Simulation summary

We ran rev-vdW-DF2 on CH2CCH* → CH2C* + CH* on the Ni/Si-terminated NiSi(010) surface (b < a < c) (remark: this method missed its lab check) and found that its barrier height from the adsorbed reactant to the transition state is 1.70 eV.